{"formula": "Hf3Sn2S2Se8", "sg": "P-3m1", "case": "Ga substituting for Sn, 1 in 6", "xc": "DFT-r2SCAN", "remark": "doubtful: the moment doesn't fit the electron count, so bands are partly filled on this k-mesh", "net spin magnetization integrated over the cell [Bohr magnetons]": 0.663, "largest local spin magnetic moment μ_spin [Bohr magnetons]": 0.131}
{"formula": "scheelite-type SrMoO4", "sg": "I41/a", "case": "Y substituting for Mo, 12.5% Y", "xc": "DFT-r2SCAN", "net spin magnetization integrated over the cell [Bohr magnetons]": 3, "largest local spin magnetic moment μ_spin [Bohr magnetons]": 0.635}
{"formula": "beta-FeSO4", "case": "Li_Fe, substitution level 1/8", "xc": "DFT-r2SCAN", "net spin magnetization integrated over the cell [Bohr magnetons]": 29, "largest local spin magnetic moment μ_spin [Bohr magnetons]": 3.650}
{"formula": "hexagonal MnYC2", "sg": "P63/mmc, No. 194", "case": "P_C, substitution level 1/16", "xc": "DFT-r2SCAN", "remark": "doubtful", "net spin magnetization integrated over the cell [Bohr magnetons]": 20.26}
{"formula": "orthorhombic ordered Rb0.8K0.2F", "sg": "Immm, No. 71", "case": "neutral F_i, 30-atom host supercell", "xc": "DFT-r2SCAN", "net spin magnetization integrated over the cell [Bohr magnetons]": 1, "largest local spin magnetic moment μ_spin [Bohr magnetons]": 0.507}
{"formula": "triclinic Nb2Cu3O8", "sg": "P-1, No. 2", "case": "Zn_Nb, substitution level 1/4", "xc": "r2SCAN+D3(BJ)-ATM", "remark": "not the ground state", "net spin magnetization integrated over the cell [Bohr magnetons]": 3, "largest local spin magnetic moment μ_spin [Bohr magnetons]": 0.668}
{"formula": "trigonal Zn5HgS3Te3", "sg": "P3m1, No. 156", "case": "Al_Zn (site 1 of 5), substitution level 1/15", "xc": "Hartree-Fock", "remark": "doubtful", "net spin magnetization integrated over the cell [Bohr magnetons]": 0.000, "largest local spin magnetic moment μ_spin [Bohr magnetons]": 0.000}
{"formula": "cubic perovskite SrSiO3", "case": "Nb_Sr, substitution level 1/7", "xc": "DFT-r2SCAN", "net spin magnetization integrated over the cell [Bohr magnetons]": 2.97, "largest local spin magnetic moment μ_spin [Bohr magnetons]": 2.074}
{"formula": "rhombohedral ReSc6O12", "sg": "R-3, No. 148", "case": "neutral V_O (3-fold site), 38-atom host supercell", "xc": "DFT-PBEsol", "remark": "doubtful: the cell isn't fully relaxed", "net spin magnetization integrated over the cell [Bohr magnetons]": 4, "largest local spin magnetic moment μ_spin [Bohr magnetons]": 1.052}
{"formula": "orthorhombic CrAs2", "sg": "Pnn2, No. 34", "case": "S_As, substitution level 1/24", "xc": "DFT-HSE06", "remark": "doubtful", "net spin magnetization integrated over the cell [Bohr magnetons]": 0.250, "largest local spin magnetic moment μ_spin [Bohr magnetons]": 3.057}
{"formula": "6H-ZnS", "case": "neutral V_Zn (site 2 of 3), 36-atom host supercell", "xc": "DFT-PBEsol", "remark": "doubtful", "net spin magnetization integrated over the cell [Bohr magnetons]": 0.127, "largest local spin magnetic moment μ_spin [Bohr magnetons]": 0.022}
{"formula": "hexagonal ordered Sn0.5Ge0.5", "sg": "P-6m2, No. 187", "case": "neutral V_Sn (site 2 of 3), 36-atom host supercell", "xc": "DFT-PBEsol", "remark": "doubtful", "net spin magnetization integrated over the cell [Bohr magnetons]": 0.477, "largest local spin magnetic moment μ_spin [Bohr magnetons]": 0.045}
{"formula": "In2Al2NP3", "sg": "P3m1", "case": "neutral N vacancy, 32-atom cell", "xc": "rMS-RPBEl", "remark": "doubtful: the moment doesn't fit the electron count, so bands are partly filled on this k-mesh", "net spin magnetization integrated over the cell [Bohr magnetons]": 0.786, "largest local spin magnetic moment μ_spin [Bohr magnetons]": 0.065}
{"formula": "rhombohedral AgF2H", "sg": "R-3m, No. 166", "case": "neutral V_H, 32-atom host supercell", "xc": "DFT-r2SCAN", "net spin magnetization integrated over the cell [Bohr magnetons]": 0.999, "largest local spin magnetic moment μ_spin [Bohr magnetons]": 0.119}
{"formula": "rhombohedral AlCdSbTe", "sg": "R3m, No. 160", "case": "Bi_Te, substitution level 1/7", "xc": "DFT (LDA)", "remark": "doubtful", "net spin magnetization integrated over the cell [Bohr magnetons]": 0.000, "largest local spin magnetic moment μ_spin [Bohr magnetons]": 0.000}
{"formula": "cubic V2HfO7", "sg": "Pa-3, No. 205", "case": "Ag_V, substitution level 1/8", "xc": "r2SCAN+D3(BJ)-ATM", "net spin magnetization integrated over the cell [Bohr magnetons]": 2, "largest local spin magnetic moment μ_spin [Bohr magnetons]": 0.835}
{"formula": "orthorhombic Rb2P3", "sg": "Fmmm, No. 69", "case": "neutral V_P (site 1 of 2), 30-atom host supercell", "xc": "DFT-r2SCAN", "net spin magnetization integrated over the cell [Bohr magnetons]": 1, "largest local spin magnetic moment μ_spin [Bohr magnetons]": 0.146}
{"formula": "triclinic ZnCrSF5", "sg": "P1, No. 1", "case": "neutral V_F (site 8 of 10), 32-atom host supercell", "xc": "HISS", "net spin magnetization integrated over the cell [Bohr magnetons]": 13, "largest local spin magnetic moment μ_spin [Bohr magnetons]": 2.604}
{"formula": "cubic CsB3H3", "sg": "Fm-3m, No. 225", "case": "neutral V_Cs, 28-atom host supercell", "xc": "DFT-PBEsol", "net spin magnetization integrated over the cell [Bohr magnetons]": 1, "largest local spin magnetic moment μ_spin [Bohr magnetons]": 0.084}
{"formula": "rhombohedral CdCN2", "sg": "R-3m, No. 166", "case": "Mn_Cd, doped with 25% manganese", "xc": "mBJ", "net spin magnetization integrated over the cell [Bohr magnetons]": 5, "largest local spin magnetic moment μ_spin [Bohr magnetons]": 4.498}
{"formula": "Na2MnSnSe4", "sg": "I-4", "case": "neutral Sn vacancy, 32-atom cell", "xc": "DFT-r2SCAN", "net spin magnetization integrated over the cell [Bohr magnetons]": 0.000, "largest local spin magnetic moment μ_spin [Bohr magnetons]": 3.863}
{"formula": "tetragonal AlZr6Mg", "sg": "P4/mmm, No. 123", "case": "Mn_Mg, substitution level 1/4", "xc": "AM05", "remark": "doubtful", "net spin magnetization integrated over the cell [Bohr magnetons]": 4.157}
{"formula": "zircon-type ZrSiO4", "case": "W_Si, substitution level 1/6", "xc": "mBJ", "net spin magnetization integrated over the cell [Bohr magnetons]": 2, "largest local spin magnetic moment μ_spin [Bohr magnetons]": 1.536}
{"formula": "wurtzite AlN", "sg": "P63mc, No. 186", "case": "Ru_Al, substitution level 1/36", "xc": "DFT (LDA)", "net spin magnetization integrated over the cell [Bohr magnetons]": 1, "largest local spin magnetic moment μ_spin [Bohr magnetons]": 0.555}
{"formula": "orthorhombic CrScMgS4", "sg": "Imma, No. 74", "case": "neutral Sc_Mg, 28-atom host supercell", "xc": "DFT-PBEsol", "remark": "doubtful: the moment doesn't fit the electron count, so bands are partly filled on this k-mesh", "net spin magnetization integrated over the cell [Bohr magnetons]": 12.56, "largest local spin magnetic moment μ_spin [Bohr magnetons]": 2.863}
{"formula": "NaMgSb", "sg": "P4/nmm", "case": "Cd substituting for Na, 6.25% Cd", "xc": "DFT-HSE06", "remark": "doubtful", "net spin magnetization integrated over the cell [Bohr magnetons]": 1}
{"formula": "triclinic MgP4", "sg": "P-1, No. 2", "case": "Pb_P (4-fold site), substitution level 1/24", "xc": "r2SCAN+rVV10", "net spin magnetization integrated over the cell [Bohr magnetons]": 0.999, "largest local spin magnetic moment μ_spin [Bohr magnetons]": 0.180}
{"formula": "monoclinic Al4GaIn2P7", "sg": "Cm, No. 8", "case": "neutral V_In (site 1 of 2), 28-atom host supercell", "xc": "optB88-vdW", "remark": "doubtful: the moment doesn't fit the electron count, so bands are partly filled on this k-mesh", "net spin magnetization integrated over the cell [Bohr magnetons]": 1.238, "largest local spin magnetic moment μ_spin [Bohr magnetons]": 0.208}
{"formula": "BiSrSe2F", "case": "Si_Bi in a sheet, substitution level 1/4", "xc": "HISS", "remark": "doubtful", "net spin magnetization integrated over the cell [Bohr magnetons]": 0.500, "largest local spin magnetic moment μ_spin [Bohr magnetons]": 0.142}
{"formula": "tetragonal ordered BaZr0.5Ti0.5N2", "sg": "P4mm, No. 99", "case": "O_N (next to 1 Zr), substitution level 1/16", "xc": "r2SCAN+rVV10", "remark": "doubtful", "net spin magnetization integrated over the cell [Bohr magnetons]": 0.456, "largest local spin magnetic moment μ_spin [Bohr magnetons]": 0.072}
{"formula": "tetragonal Pd9Cr2Sb", "sg": "P4/mmm, No. 123", "case": "neutral Sb_Pd (site 1 of 4), 24-atom host supercell", "xc": "DFT-r2SCAN", "remark": "doubtful", "net spin magnetization integrated over the cell [Bohr magnetons]": 14.64}
{"formula": "tetragonal ordered Ga0.2Al0.8P0.8As0.2", "sg": "I-4, No. 82", "case": "neutral V_Ga, 40-atom host supercell", "xc": "DFT-PBEsol", "remark": "doubtful: the moment doesn't fit the electron count, so bands are partly filled on this k-mesh", "net spin magnetization integrated over the cell [Bohr magnetons]": 2.797, "largest local spin magnetic moment μ_spin [Bohr magnetons]": 0.292}